[DD-r2SCAN] ordered Hf0.5Zr0.5O2 (Pc), N interstitial, net spin 1 μB at charge 0 and 0 μB at charge -1 (remark: such values missed their lab check): E_rel (q = 0, from the q = -1 geometry) = 1.83 eV, E_rel (q = -1, from the q = 0 geometry) = 1.72 eV
[DFT (PBEsol)] amorphous SiO2 with 4.1 OH per nm², band of the Si-O stretch of O bonded to Hf and Si (mixed with the bend of OH bonded to Hf and Si; the higher in wavenumber of 2 such; one mode per cell) at the reacting site after the step O-H* + O-Hf(OH)3* → (O)2Hf(OH)2* + H2O (earlier: HfCl4 binds at O-H and loses Cl as HCl, then H2O replaces the grafted group's Cl with OH, releasing HCl (three times)), 1.5 nm² cell (remark: one small patch, and a learned potential made the glass; the product may have lower forms): average length of the bonds undergoing the stretching vibration = 1.612 angstrom
[DFT (r2SCAN)] substitutional Si replacing Hf at the monoclinic HfO2 (011) twin boundary, charge 0, one solute atom per 1.13 nm² (remark: not checked against measurements): minimum segregation energy over all sites, relative to a substitutional site in bulk HfO2 (negative if bound) = -2.00 eV
[r2SCAN+rVV10 on rev-vdW-DF2 geometries] pristine m-ZrO2(-111), ordered monolayer of the carboxylic acid C7HF5O2 (R-COOH → RCOO* + H*, R = pentafluorophenyl, H* on a surface anion) (remark: not checked against measurements; a small difference, which magnifies errors): differential reaction energy per molecule from 2.25 to 3.38 molecules/nm² (negative = favorable) = -2.9 eV
[r2SCAN+rVV10] fluorinated α-Al2O3(0001), θ(F) = 10.2 nm⁻², reaction Al(acnac)2* + F* → Al vacancy + AlF(acnac)2(g) (acnac = 4-iminopent-2-en-2-olate) at a top Al atom (originally bonded to 3 F and 3 O), in a rebuilt form of the surface, 1.37 nm² cell (remark: not checked against measurements; the surface has many rebuilt forms, and lower ones may exist): desorption energy of the volatile etch product = 6.24 eV
[rev-vdW-DF2] reaction Ru(PhEt)(chd)* → Ru(PhEt)* + chd* on Ru(10-15) precovered with 5.9 O per nm², 1.69 nm² cell, PhEt: ethylbenzene, chd: 1,3-cyclohexadiene (remark: this method missed its lab check on clean surfaces' barriers; the barrier may be far too high, as the path may not begin at the reactant's lowest pose; the layer rearranges into a higher form than its reference, and a lower one may exist; the search may have missed a lower arrangement of the layer; only an estimate, as no saddle converged): E_TS relative to the gas-phase reactant = -2.42 eV, E_TS(covered) − E_TS(clean), both relative to the gas phase = 2.59 eV
[LC-ωPBE-D3(BJ)/SMD//B3LYP-D4] Si–N bond scission in aqueous Si(CH2SiH3)(OH)2-NHSiH3, a molecular model of SiCN, by H2O with the aid of NH3, 3 further explicit waters, etchant at 1 mol/L, an alternative to the lowest path found, associative path (remark: this method missed its lab check; ωB97M-V's Si-N barriers are far below those from measured etch rates): Gibbs free energy barrier at 25 °C (largest rise from the reactants or any preceding minimum) = 84.4 kJ/mol
[RPBE ΔSCF on r2SCAN+rVV10 geometries] clean (010)-oriented NiSi surface (Pnma convention, b shorter than a and c), N atom (bonded to 2 C and Zr; one of 2 alike) of intact adsorbed Zr(NEtMe)4, coverage 0.44 per nm² (remark: its lab check passed, but had no case like this; the thin slab distorts; the surface is metastable, as it has a lower form; partly dissociated, with a bond stretched by over 18%): N 1s BE (vs. E_F, one-point calibration to experiment) = 397.98 eV
[HSE06 on r2SCAN geometries] amorphous Ga2O3 (a-Ga2O3), O atom (bonded to 3 Ga; 3.22 Å from the defect) at interstitial H (charge -1; as H on metal; nearest metals Ga at 1.6 Å, Ga at 2.0 Å, Ga at 2.7 Å, Ga at 2.9 Å and Ga at 2.9 Å) (remark: such values missed their lab check; a learned potential made the glass; usually not the lowest form at this charge): ¹⁷O quadrupole coupling constant (C_Q) = 6.50 MHz
[r2SCAN+rVV10//rev-vdW-DF2] cleavage of adsorbed HCOOH to adsorbed HCOO plus adsorbed H on Mo(110) precovered to 1.1 PhMe per nm², 1.75 nm² cell (remark: the same calculation in rev-vdW-DF2 missed its lab check on clean surfaces' barriers; any barrier to entering the layer is left out): E_TS relative to the gas-phase reactant = -1.37 eV
[harmonic transition-state theory on RPBE//rev-vdW-DF2] reaction Rh(hfac)(CO)2* → Rh(CO)2* + hfac* on Rh(211) precovered with 1.1 hfac per nm², 1.78 nm² cell, hfac: hexafluoroacetylacetonate (remark: DFT didn't follow the whole path; may be too fast, as any rise to the separated fragments isn't counted): log10 of the probability of reaction per impinging gas molecule at 300 °C, provided the layer does not block it = -14.7
[r2SCAN molecular dynamics] p(2×2) asymmetric-dimer model of clean Ge(100), one impact of a neutral 50 eV Ar atom, incident along the normal, on a line that passes 0.78 Å from Ge 3.0 Å below the top and 1.28 Å from Ge 4.4 Å below the top, slab at 0 K, depths below the host's highest atom, negative above it (remark: one trajectory, not a mean): kinetic energy (KE) of the substrate atoms at a simulation time of 26.7 fs = 0.96 eV, kinetic energy (KE) of the substrate atoms at a simulation time of 30 fs = 5.74 eV, kinetic energy (KE) of the substrate atoms at a simulation time of 89.8 fs = 28.30 eV, kinetic energy (KE) of the substrate atoms at a simulation time of 218.1 fs = 9.57 eV, kinetic energy (KE) of the substrate atoms at a simulation time of 419.1 fs = 8.58 eV, kinetic energy (KE) of the substrate atoms at a simulation time of 608.1 fs = 8.98 eV
[r2SCAN on HSE06 geometries] hexagonal BN, complex formed by an Al-for-B substitution and the N vacancy, at the measured lattice, charge 0, spin 1/2, about C2 symmetry, nucleus: Al with 2 N at 1.79 Å, part of the defect, 2.19 Å from the atom with the most spin (remark: the isotropic part lacks core polarization): isotropic hyperfine parameter a for ²⁷Al = -94.7 MHz, axial part b of the aluminum-27 hyperfine interaction (A∥ = A_iso + 2b) = 18.2 MHz
[hybrid DFT (HSE06)] 2H-AlN, Ni-for-Al substitution, charge +1, spin 1, about C3v symmetry, nucleus: N with 4 Al at 1.89 to 1.90 Å, 4.76 Å from the atom with the most spin, mean of 3 alike (remark: may be spin-contaminated): ¹⁴N isotropic hyperfine coupling constant = -0.26 MHz, axial part b of the ¹⁴N hyperfine interaction (A∥ = a_iso + 2b) = -0.63 MHz, ¹⁴N quadrupole coupling constant e²qQ/h = 0.44 MHz, electric field gradient asymmetry parameter = 0.01, spin density integrated over the atom's Voronoi cell = -0.024 electrons, site-projected net spin of s character (PAW sphere) = -0.001 electrons
[CCSD(T) with measured sublimation enthalpies] reaction WF6(gas) + 3/2 N2H4(gas) ⟶ W(solid) + 3/2 N2(gas) + 6 HF(gas): enthalpy change of the reaction at 298 K = 0.27 eV
[harmonic transition-state theory on RPBE//rev-vdW-DF2] SiH3Cl* → SiH3* + Cl* on Si-terminated IrSi(011) (b < a < c) with 7.6 Si nm⁻² preadsorbed, 1.57 nm² cell (remark: the surface itself rearranges): log10 of the reverse rate constant in s⁻¹ at 300 °C, per site at unit coverages = -1.7
[rev-vdW-DF2] clean Pt(111) single-crystal surface, ordered monolayer of the amine C6H7N (R-NH2 → RNH2*, R = phenyl), 4.28 molecules per nm², 2 per cell (remark: this kind of calculation missed its lab check; not every molecule is bonded to the surface): SAM thickness (uncoated surface's top atom to molecules' top atom, H atoms excluded) = 5.7 angstrom
[r2SCAN+rVV10] HfF4(-111) surface, reaction Hf(acac)2* + F* + Hacac(g) → Hf(acac)3* + HF(g) at a top Hf atom (originally bonded to 6 F), 1.78 nm² cell (remark: not checked against measurements; a state may be metastable): reaction energy of ligand uptake = 0.45 eV
[r2SCAN+rVV10] (Y, P)-codoped t-HfO2 (P42/nmc) with dopants on 3.12% and 3.12% of cation sites, respectively, stress-free, one quasi-random Hf30YPO64 cell: effective coordination number of oxygen = 3.2, d_mean(O), bond length = 2.096 angstrom
[DFT (PBEsol)] perovskite SrZrO3 supercell of 8 formula units with 1 Zr replaced by Mg and another 1 by W, lowest arrangement found, stress-free, space group P-1, pseudocubic axes a ≤ b ≤ c, single domain at 0 K and fixed strain (remark: the same calculation in r2SCAN+rVV10 missed its lab check; its force constants are noisier than usual): lowest principal static dielectric constant = 36.0, intermediate principal static relative permittivity = 47.1, largest principal component of the total (electronic + ionic) static dielectric tensor = 57.1
[HSE06 ΔSCF on r2SCAN geometries] amorphous In-Zn-O with In:Zn = 2:1, O atom (neighbours Zn at 1.93 Å (which has 4 O), Zn at 2.07 Å (3 O), In at 2.16 Å (6 O), In at 2.41 Å (6 O); 3.54 Å from the defect) at an O vacancy (charge 0; the missing O was bonded to 1 In and 2 Zn; nearest metals Zn at 1.7 Å, In at 1.8 Å, Zn at 2.4 Å, In at 3.5 Å and In at 3.5 Å) (remark: not checked against measurements; a learned potential made the glass; includes a lasting rearrangement of the glass): E_B(O 1s) − ⟨E_B(O 1s, defect-free film)⟩ = -0.07 eV
[DFT (r2SCAN)] normal As-As bond with an extra H atom near the Al2O3/In0.5Ga0.5As(001) interface with As termination, 1.2 Å into the In0.5Ga0.5As from interface 2, the lower As-terminated (001) face of In0.5Ga0.5As against Al2O3 (remark: one site in one model; includes a wider rearrangement of the stack; the passivant doesn't stay bonded at the defect; not checked against measurements): binding energy of H relative to a free H atom (positive if bound), charge state +1 before and after binding = 3.22 eV
[DFT (r2SCAN)] InGaZnO4 in a low-density amorphous state at 4.75 g/cm³, O atom (bonded to 2 In and 2 Zn; 3.70 Å from the defect) at interstitial H (charge +1; as a hydroxyl; nearest metals Ga at 2.4 Å, Zn at 2.6 Å, In at 2.7 Å, Ga at 3.2 Å and Zn at 3.3 Å) (remark: not checked against measurements; a learned potential made the glass; includes a lasting rearrangement of the glass; without the cell's charged background, about 0.2 eV higher per unit of positive charge; with the core hole its sign may differ): O 1s BE shift (initial state only) vs. mean O BE of the defect-free film = 0.28 eV, defect-induced initial-state shift in the O 1s binding energy of the same atom = -0.01 eV
[r2SCAN + one-dimensional multiphonon theory with HSE06 coupling] zinc-blende CdTe, Te vacancy, net spin 1 μB at charge +1 and 0 μB at charge 0 (remark: one charge is never the lowest (negative U); one vibration describes it poorly; near or past the s-wave limit, so it only shows fast capture; such values missed their lab check badly, and real capture can be far faster): electron capture cross-section σ_n at room temperature via direct multiphonon emission, defect charge q = +1 before capture = 2.6e-13 cm²